Computed values

According to r2SCAN+rVV10 shifted to the HSE06 gap, BiYTl2Se4 (P2/m) has a calculated onset above band gap of 0.81 eV, an onset of direct absorption at 10 per μm of 2.33 eV, a direct absorption at 589 nm of 6.7 per μm and an efficiency of an ideal solar cell 0.5 μm thick by direct absorption of 13.0 %. According to DFT (r2SCAN), PbRu2O6 (P-31m) has a formation energy of -1.2 eV/atom. According to DFT (r2SCAN), Mg3Sc (P4/mmm) has a nearest neighbours (Mg–Mg) of 3.13 Å and a nearest neighbours (Sc–Mg) of 3.20 Å. At the r2SCAN+U level, Fe10Sr10O29 (Pmmm) shows a nearest neighbours (Fe–O) of 1.86 Å and a nearest neighbours (Sr–O) of 2.62 Å. At the DFT (r2SCAN) level, Ir2NaK3O9 (P6_3/mmc) shows a volume of 15 Å³/atom. According to DFT (r2SCAN), SnAg4Pd (C2/m) has a shear modulus of 23.0 GPa, a Young's modulus of 64.3 GPa, a Poisson ratio of 0.40, a density of 10.3 g/cm³, a hydrostatic bulk modulus of 106 GPa and a universal anisotropy index of 5.0. At the r2SCAN+rVV10 level, C11H18N4S3 (P2_1) shows a bulk modulus of 11 GPa. According to r2SCAN+U, NpNa2RbCl6 (R3) has a magnetisation of 0.16 T. According to DFT (r2SCAN), Ni12FeCr3 (P4/mmm) has a nearest neighbours (Fe–Ni) of 2.47 Å, a nearest neighbours (Ni–Ni) of 2.47 Å and a nearest neighbours (Cr–Ni) of 2.48 Å. At the r2SCAN+rVV10 level, SnSO4 (Pnma) shows a formation energy of -1.5 eV/atom. Measurements on it find a formation enthalpy of -887 kJ/mol (298.15 K). At the DFT (r2SCAN) level, In3CuTi12 (P4/mmm) shows a plasma frequency of 1.86 eV, a rms Fermi velocity of 1.82 ×10⁵ m/s, a resistivity times mean free path of 29.2 ×10⁻¹⁶ Ω m², a lowest plasma frequency of 1.45 eV, a highest plasma frequency of 2.04 eV and a resistivity times mean free path along best axis of 25.2 ×10⁻¹⁶ Ω m². According to DFT (r2SCAN), RhSBr (F-43m) has a nearest neighbours (Rh–S) of 2.30 Å and a nearest neighbours (Rh–Br) of 2.63 Å. According to r2SCAN+U shifted to the HSE06 gap, Mo2MnFrO8 (C2/m) has an onset of direct absorption at 1 per μm of 4.25 eV, a calculated onset above band gap of 1.08 eV, an onset of direct absorption at 10 per μm of 4.46 eV, a direct absorption at 589 nm of 0.00 per μm and an efficiency of an ideal solar cell 0.5 μm thick by direct absorption of 0.1 %. At the DFT (r2SCAN) level, Sc4GeAs2S (P2/m) shows a mean Bader charge (Sc) of 1.65 e, a mean Bader charge (Ge) of -1.75 e, a mean Bader charge (As) of -1.69 e and a mean Bader charge (S) of -1.47 e. According to r2SCAN+U, CrIn2ZnF6 (I4/mmm) has an electron mass (in the ab plane) of 0.36 m_e and an electron mass (along c) of 0.84 m_e. According to DFT (r2SCAN), Zn3RaFr2F12 (R-3m) has a site moments (Zn) of 0.22 μB.